DFT results

(11-20) 4H-SiC with a nitrided SiO2 dielectric, added C atom (bonded to 4 C at 1.65 to 1.71 Å; 3.7 Å into the 4H-SiC from the interface) at C on Si's site (charge 0; 3.7 Å into the 4H-SiC from the interface) in a stack
functional: HSE06
remark: one small model of the interface
IAO-derived net atomic charge q(C) in the ground state: 0.09 e